| Crystal | System | Theory | Remark | Result |
|---|---|---|---|---|
| an antiparallel bilayer of H-WTe2 on SnS2 sliding from AbC AcA to AbC BaB stacking | sites lettered from the bottom, anions in capitals, strained to a common lattice | optB86b-vdW | not checked against measurements; rough, as the gap is nearly or fully closed; sensitive to the choice of valence shells | interlayer binding energy (in AbC AcA stacking) 23.94 meV/Å²; sliding barrier (out of AbC AcA stacking) 36.87 meV per unit cell; sliding barrier per area (out of AbC AcA stacking) 3.301 meV/Å²; sliding barrier (out of AbC BaB stacking) 5.72 meV per unit cell; peak interlayer shear stress (out of AbC AcA stacking) 642 MPa |
| a bilayer of ZrSSe (Se-Zr-S from the bottom) on PtSe2 sliding from AbC AcB to AbC BaC stacking | sites lettered from the bottom, anions in capitals, strained to a common lattice | r2SCAN+rVV10 | not checked against measurements | interlayer binding energy (in AbC BaC stacking) 18.67 meV/Å²; sliding barrier (out of AbC BaC stacking) 25.21 meV per unit cell; sliding barrier per area (out of AbC BaC stacking) 2.117 meV/Å²; sliding barrier (out of AbC AcB stacking) 8.86 meV per unit cell; peak interlayer shear stress (out of AbC BaC stacking) 428 MPa |
| vertical heterostructure of one ZrS2 monolayer on one polar α-In2Se3-type Al2Se3 monolayer | commensurate 1×1/1×1 heterobilayer, strain applied to the polar layer, whose dipole points at ZrS2 on its 4-fold coordinated face | rev-vdW-DF2 | not checked against measurements; rough, as the gap is nearly or fully closed; sensitive to the choice of valence shells | interlayer binding energy 20.49 meV/Å²; interlayer spacing between the facing atomic planes 3.030 Å |
| bilayer of GaSe-type GaInS2 (S-In-Ga-S from the bottom) on SnS2 sliding from AbC AbbA to AbC BccB stacking | stacking listed bottom to top, anions in uppercase, layers strained to a common in-plane lattice constant | r2SCAN+rVV10 | not checked against measurements | interlayer binding energy (in AbC BccB stacking) 15.37 meV/Å²; sliding barrier (out of AbC BccB stacking) 16.42 meV per unit cell; sliding barrier per area (out of AbC BccB stacking) 1.399 meV/Å²; sliding barrier (out of AbC AbbA stacking) 13.29 meV per unit cell |
| a 6-layer stack of WS2 in AbA BcB CaC AbA BcB AbA stacking | sites lettered from the bottom, anions in capitals | rev-vdW-DF2 | not checked against measurements; this method probably binds layers somewhat too strongly | interlayer binding energy (per interface) 22.58 meV/Å² |
| a 4-layer stack of GaSe in AbbA BccB CaaC BccB stacking | sites lettered from the bottom, anions in capitals | optB86b-vdW | not checked against measurements; sensitive to the choice of valence shells | interlayer binding energy (per interface) 18.74 meV/Å² |
| a 5-layer stack of BN in Ab Ba Ac Cb Bc stacking | sites lettered from the bottom, anions in capitals | optB86b-vdW | not checked against measurements; this method probably binds layers somewhat too strongly | interlayer binding energy (per interface) 25.44 meV/Å² |
| stack of α-In2Se3-type Ga2Se3 (fourfold side down), α-In2Se3-type Ga2Se3 (fourfold side up) and α-In2Se3-type Ga2Se3 (fourfold side down) (bottom to top) in AbBcA BaCcB CaAbC stacking | stacking sequence read from the bottom up, capital letters denote anions | rev-vdW-DF2 | not checked against measurements; sensitive to the choice of valence shells | interlayer binding energy (per interface) 16.70 meV/Å² |
| a bilayer of GaSe-type In2SeTe (Se-In-In-Te from the bottom) on GaSe-type In2SeTe (Te-In-In-Se from the bottom) sliding from AbbA BccB to AbbA CaaC stacking | sites lettered from the bottom, anions in capitals | rev-vdW-DF2 | not checked against measurements; sensitive to the choice of valence shells | interlayer binding energy 15.94 meV/Å²; sliding barrier 25.93 meV per unit cell; sliding barrier per area 1.711 meV/Å²; peak interlayer shear stress 355 MPa |
| bilayer of ZrSSe (S-Zr-Se from the bottom) on ZrSSe (Se-Zr-S from the bottom) sliding from AcB CaB to AcB AbC stacking | stacking sequence read from the bottom up, capital letters denote anions | optB86b-vdW | not checked against measurements; sensitive to the choice of valence shells | interlayer binding energy 20.59 meV/Å²; sliding barrier 11.95 meV per unit cell; sliding barrier per area 1.004 meV/Å²; peak interlayer shear stress 235 MPa |
| vertical heterostructure of one PtS2 monolayer on one polar α-In2Se3-type Ga2Te3 monolayer | cells: 2×2 on √3×√3, twist: 30°, polar layer: strained to match, dipole away from PtS2, sixfold side at the interface | rev-vdW-DF2 | not checked against measurements; rough, as the gap is nearly or fully closed; sensitive to the choice of valence shells | interlayer binding energy 15.70 meV/Å²; interlayer spacing between the facing atomic planes 3.310 Å |